First-principles data

rhombohedral Ca1 Co1 O6 Ti2 [R3, rhombohedral]
functional: r²SCAN+U
bulk modulus: 164 GPa

orthorhombic Br4 Li2 Zn1 [Pnma, orthorhombic]
functional: r²SCAN+rVV10
bulk modulus: 15 GPa

orthorhombic Co1 Fe2 Se2 Te1 [Pmmn, orthorhombic]
functional: r2SCAN
bulk modulus: 17 GPa

rhombohedral Al1 Zn3 [R3̄m, rhombohedral]
functional: r2SCAN
bulk modulus: 91 GPa

monoclinic F1 O1 Y1 [C2/c, monoclinic]
functional: r2SCAN
bulk modulus: 123 GPa

tetragonal Ge1 H1 Rh1 Sr1 [P4/mmm, tetragonal]
functional: r2SCAN
bulk modulus: 64 GPa

Cu6TaNbTe8 [F-43m]
functional: r2SCAN
bulk modulus: 34 GPa

monoclinic Pr1 S3 Si1 [P2₁/c, monoclinic]
functional: r²SCAN+rVV10
bulk modulus: 56 GPa